Simulation summary

Q: What does r2SCAN+rVV10 give for a substrate-free HfO2 film with a thickness of 6 cation layers, cut parallel to the (100) plane of the polar Pca21 crystal (polar c axis, coverage of 2 H2O per 25 Å² on each face) (remark: the same calculation in HSE06 missed its lab check; sensitive to the arrangement of H; the k-mesh can miss a band edge)?
A: The ionisation energy I from bulk Ev (mean of top and bottom faces) is 6.24 eV.

Task: estimate the HSE06 on r2SCAN+rVV10 geometries result for a substrate-free Hf0.5Zr0.5O2 film with a thickness of 6 cation layers, cut parallel to the (010) plane of the polar Pca21 crystal ([001] polar axis, Hf and Zr on alternating atomic planes, HF adsorbed on both surfaces at 1 per 27 Å² each) (remark: not checked against measurements; sensitive to the arrangement of H; the k-mesh can miss a band edge).
Answer: ionization energy averaged over both surfaces 9.04 eV, average electron affinity (EA) of the top and bottom surfaces 3.42 eV and calculated band gap (counting any surface states) 5.6 eV

Task: estimate the r2SCAN+rVV10 result for a free-standing (001) film of 6 cation layers cut from polar orthorhombic (Pca21) ZrO2 (polar axis c, with 2 H2O taken up on each face and 1 × (H⁺ taken off on the positive face and H⁺ added on the negative face) per 27 Å² cell) (remark: the same calculation in HSE06 missed its lab check; sensitive to the arrangement of H; the k-mesh can miss a band edge).
Answer: ionization energy (IE) from the bulk VBM at the face with positive polarization charge 6.04 eV and ionisation energy from the bulk band edge (polarisation's negative face) 5.52 eV